First-principles data

Task: estimate the DFT-PBEsol result for Y4TaSbNb2O16 in C2.
Answer: volume per atom 12 Å³/atom

Task: estimate the PBE+D3(BJ) result for WVS4 in C2/m.
Answer: volume per atom 17 Å³/atom

Q: What does PET-OMAD-S (machine-learned potential) give for D019 Ti3In?
A: The volume per atom is 17 Å³/atom.

Q: What does r²SCAN+D3(BJ) give for ZnCd3TeSe3 in R3m?
A: The volume per atom is 28 Å³/atom.

Q: What does DFT-PBE give for FePtNi in P3m1?
A: The volume per atom is 13 Å³/atom.

Q: What does DFT-PBE give for Cd3SSeTe in Imm2?
A: The volume per atom is 30 Å³/atom.

Q: What does PET-OMat-S (machine-learned potential) give for In2BrI in Amm2?
A: The volume per atom is 37 Å³/atom.

Q: What does r²SCAN+D3(BJ) give for AlIn2Ga3N6 in C2/m?
A: The volume per atom is 10 Å³/atom.